| Crystal | System | Theory | Remark | Intensity-weighted centroid of the harmonic frequencies [1/cm] |
|---|---|---|---|---|
| a-SiO$_2$ (4.1 OH/nm²) | band of the Si-O stretch of O bonded to Hf and Si (the lower in wavenumber of 2 such; 3 modes per cell) at the reacting site after the step O-H* + (O)2Hf(NEtMe)2* → (O)3Hf(NEtMe)* + HNEtMe (earlier: Hf(NEtMe)4 binds at O-H and loses NEtMe as HNEtMe, then the grafted group loses NEtMe as HNEtMe to another O-H), cell area 1.5 nm² | PBEsol | such values missed their lab check in r2SCAN+rVV10; one small patch, and a learned potential made the glass; the product may have lower forms | 932 |